compound, case, theory, remark, result
gaseous NHBr, name: bromohydridonitrogen, B2GP-PLYP-D3(BJ)//ωB97X-D3(BJ), not checked against measurements; a ground state's spin is unsure, adiabatic ionization energy (AIE) 10.13 eV
perovskite SrHfO3 with 2 Ba for Sr in 8 formula units, "one quasi-random cell, stress-free, space group P21/m, pseudocubic axes a ≤ b ≤ c, single domain at 0 K and fixed strain", r2SCAN+rVV10 with PBEsol's Born charges and ε∞, this method missed its lab check, smallest principal value of the zero-frequency dielectric tensor 26.6; intermediate principal component of the diagonalized static dielectric tensor 30.9; maximum static dielectric eigenvalue ε_max 33.8
tin–iodine neutral-atom pair in isolation, "lowest state found, referenced to the free atoms", scalar-relativistic MP2, not checked against measurements, interaction potential at an internuclear distance of 1.5 Å 39.32 eV; interaction potential at an internuclear distance of 1.6 Å 26.22 eV; interaction potential at an internuclear distance of 1.8 Å 10.58 eV; interaction potential at an internuclear distance of 2 Å 2.840 eV; interaction potential at an internuclear distance of 2.2 Å -0.852 eV; interaction potential at an internuclear distance of 2.4 Å -2.459 eV
amorphous InGaZnO4 (a-InGaZnO4), "O atom (bonded to 3 In and 1 Ga; 2.92 Å from the defect) at interstitial H (charge +1; as a hydroxyl; nearest metals In at 2.5 Å, In at 2.7 Å, Ga at 2.7 Å, Ga at 2.9 Å and In at 3.1 Å)", r2SCAN, "not checked against measurements; a learned potential made the glass; without the cell's charged background, about 0.2 eV higher per unit of positive charge; with the core hole its sign may differ", "O 1s XPS binding energy shift (initial-state approximation) referenced to the mean of all O sites in the defect-free film 0.32 eV; ΔE_B(O 1s, initial state) with respect to the same site in the defect-free cell -0.05 eV"
TiI4 adsorbed on Si-terminated C54-TiSi2(111) precovered with 17.6 Ti per nm², 1.36 nm² cell, rev-vdW-DF2, this method missed its lab check on clean surfaces; an adsorbed state may be short-lived; it may split as it lands, E_ads (negative if bound) -6.44 eV
F2 on hydroxylated α-Al2O3(0001) with 15.3 bridging OH per nm², "coverage 0.73 per nm², reacted: split into F (on O) and HF (with H from the surface, unbound), 1 F-F bond opened", ωB97M-V//r2SCAN+rVV10, not checked against measurements, "reactive chemisorption energy, gas-phase reference (negative = exothermic) -2.22 eV"
the aqueous cleavage of the Si-Ge bond of SiH(OH)2-GeH3 (a cluster model of SiGe) by HF, "3 further explicit waters, etchant at 1 mol/L, associative path", ωB97M-V/SMD//B3LYP-D4, "this method missed its lab check; in ωB97M-V/SMD it lies below a neighboring minimum, so is no barrier from that side", "ΔG(TS3, H transfer) vs. separated reactants at 25 °C 27.8 kJ mol⁻¹"
H-covered Si(111), "reaction SiCl2(g) + H* → SiHCl2* (insertion in a surface bond) at a surface Si atom, 1.15 nm² cell", r2SCAN+rVV10, -, "Si–Si distance for the bond formed in the reaction, in the product 2.36 angstrom; Si–H distance for the bond formed in the reaction, in the product 1.48 angstrom"
bimolecular gas-phase insertion step SiCl2 + ScCl3 → Sc(SiCl3)Cl2, -, PBE0-D3(BJ)//ωB97X-D3(BJ), the same calculation in ωB97M-V missed its lab check on transition metals' reaction enthalpies, enthalpy change of the reaction at 298 K -98.0 kJ mol⁻¹
Be-doped tetragonal (P42/nmc) HfO2 with Be on 9.38% of cation sites and compensating vacancies on 4.69% of O sites, "0 GPa, Hf29Be3O61 quasirandom supercell, single configuration", HSE06, "not checked against measurements; the tetragonal cell is distorted, and is tetragonal only on average", calculated bandgap energy (counting any defect levels) 6.01 eV
wurtzite AlN with Ca on 25% of the cation sites and Ti on 25% of the cation sites, "stress-free, one quasi-random Al24Ca12Ti12N48 cell", HSE06, -, v_L along c at constant D 8.18 km/s
Ru(0001) (clean surface), "reaction Hf(NEtMe)4 → Hf(NEtMe)3* + NEtMe* (Hf(NEtMe)4 = tetrakis(ethylmethylamido)hafnium) at a full inhibitor layer of ethanol (bound by EtOH → C2H5O* + ½ H2; 5.7 per nm²), in-plane cell area 1.57 nm²", r2SCAN+rVV10, "not checked against measurements; a product has no bond to the surface, and might desorb; includes a rearrangement of the surface; the inhibitors move aside, over an unknown barrier", E(adsorbed products) − E(separated reactants) -0.54 eV
H2SO4-assisted hydrolysis of the Si–N bond in the silicon nitride cluster model SiF3-N(SiH3)2 in aqueous solution, "associative mechanism, 3 additional explicit waters, preformed etchant complex at 1 mol/L", ωB97M-V/C-PCM//B3LYP-D4, this method missed its lab check; the change with temperature is unreliable; ωB97M-V's Si-N barriers are far below those from measured etch rates, log10 of the reaction rate per bond in 1/s from the Eyring equation at 80 °C with the preassociated etchant complex at 1 M 3.2; log10 of the reaction rate per bond in 1/s from the Eyring equation at 160 °C with the preassociated etchant complex at 1 M 3.0
free-standing (001) slab of polar orthorhombic (Pca21) ZrO2 with 6 cation layers, "polar axis: c, substitution: O → NH, number per face per cell: 2, cell area: 27 Å², face labels: by as-cut polarization", r2SCAN+rVV10, "not checked against measurements; the film left that phase as it relaxed, and what it became depends on the search", mean M–(μ_4-N) bond distance on the face with negative bound charge 2.20 angstrom; mean Bader charge on N atoms coordinated to 4 cations on the negatively poled surface -1.69 e; average cation–NH2 bond length for 2-fold coordinated NH2 on the negative polar surface 2.36 angstrom; average Bader charge of NH2 coordinated to 2 cations on the negatively polarized surface -0.68 e; mean M–(μ_2-O) bond distance on the face with negative bound charge 2.03 angstrom; mean Bader charge on O atoms coordinated to 2 cations on the negatively poled surface -1.29 e
elementary step CCHCH2CHCCH2CH2CO* + O* → CCHCH2CHCCHCH2CO* + OH* on Ir(111), -, RPBE//rev-vdW-DF2, not checked against measurements, Δ_rE for separately adsorbed species 0.24 eV
Pt in place of one Mo atom 0.1 Å below the Mo/Si-terminated tetragonal MoSi2(110) surface, -, BEEF-vdW on rescaled rev-vdW-DF2 geometries, the same calculation in rev-vdW-DF2 missed its lab check on pure metals, substitution energy of Pt for Mo relative to bulk Pt and bulk Mo -1.13 eV; energy change on moving the impurity to this site from an equivalent site 4.6 Å below the surface -3.12 eV